Computed values

an unsupported 6-cation-layer ZrO2 (100) slab cleaved from the monoclinic P21/c phase (each face with 2 O exchanged for NH per 28 Å²) was studied in HSE06 on r2SCAN+rVV10 geometries (remark: not checked against measurements; sensitive to the arrangement of H; the k-mesh can miss a band edge), where its electron affinity from the bulk CBM, averaged over both surfaces equals 1.60 eV. Within HSE06 on r2SCAN+rVV10 geometries, a free-standing HfO2 slab (parent phase: polar orthorhombic Pca21, orientation: (010), cation layers: 4) (c as the polar axis, 2 O removed from each side per 26 Å² cell, 2 F added for every O removed) (remark: not checked against measurements; it may have no barrier to the lower form; only metastable; the k-mesh can miss a band edge) is found to have a bulk-referenced EA on the higher-vacuum-level side of the slab of 4.85 eV and an electron affinity from the bulk CBM at the surface with the lower vacuum level of 2.39 eV. a free-standing (0001) film of 7 cation layers cut from α (corundum, R-3c) Al2O3 (indexed on a 4.8 × 4.8 × 13.0 Å cell, 2×2 cell, bare) was studied in one-shot HSE06 on r2SCAN+rVV10 orbitals and geometries (remark: not checked against measurements; the k-mesh can miss a band edge), where its electron affinity from the bulk CBM, averaged over both surfaces equals -0.56 eV. Within HSE06 on r2SCAN+rVV10 geometries, a free-standing (011) film of 8 cation layers cut from polar orthorhombic (Pca21) Hf0.5Zr0.5O2 (polar axis c, Hf and Zr in alternate planes, with 1 × (F⁻ added on the positive face and O replaced by F on the negative face) per 37 Å² cell) (remark: not checked against measurements; the k-mesh can miss a band edge) is found to have an electron affinity (EA) based on the bulk conduction band edge, on the face with positive polarisation charge of 3.75 eV and a bulk-referenced electron affinity (negative polarization face) of 1.55 eV.